Compound; System; Method; Remark; Formed Cl-Si bond length in the final state (FS) [Å]; d(Si-Si) of the new bond, product [Å]
otherwise clean silicon(001)-2×1 with one carbon atom in the nearest like top site not bonded to the site; "reaction SiH2Cl* → SiH2* + Cl* (decomposition of an adsorbed fragment; the group's Cl moves to a surface Si atom that is three or more bonds from its site, and its Si atom bonds to a surface Si atom that is two bonds from its site) at the two atoms of one dimer (Si-SiH2Cl and Si-Cl), 2.36 nm² surface cell"; r2SCAN+rVV10; a state with two lone dangling bonds may have a lower, spin-polarized form; 2.08; 2.42